* HoNiSn (space group Pnma, orthorhombic): DFT (r2SCAN) Drude plasma frequency 3.56 eV, r.m.s. Fermi speed 4.32 ×10⁵ m/s, ρλ 17.7 ×10⁻¹⁶ Ω m², ω_p,min 3.16 eV, ω_p,max 4.24 eV, ρ_0λ along the best axis 12.1 ×10⁻¹⁶ Ω m²
* LaPd3Si (space group Imma): DFT (r2SCAN) Drude plasma frequency 3.16 eV, r.m.s. Fermi speed 3.95 ×10⁵ m/s, ρλ 20.7 ×10⁻¹⁶ Ω m², ω_p,min 2.72 eV, ω_p,max 3.44 eV, ρ_0λ along the best axis 18.5 ×10⁻¹⁶ Ω m²
* Pd₃Te₄ (space group R3̄m, rhombohedral): r²SCAN+rVV10 Drude plasma frequency 5.09 eV, r.m.s. Fermi speed 7.93 ×10⁵ m/s, ρλ 15.6 ×10⁻¹⁶ Ω m², ω_p,min 3.95 eV, ω_p,max 5.57 eV, ρ_0λ along the best axis 13.2 ×10⁻¹⁶ Ω m²
* Ru₄ZnAl₅ (space group P4/mmm, tetragonal): DFT (r2SCAN) Drude plasma frequency 5.48 eV, r.m.s. Fermi speed 5.22 ×10⁵ m/s, ρλ 10.3 ×10⁻¹⁶ Ω m², ω_p,min 3.74 eV, ω_p,max 6.17 eV, ρ_0λ along the best axis 7.97 ×10⁻¹⁶ Ω m²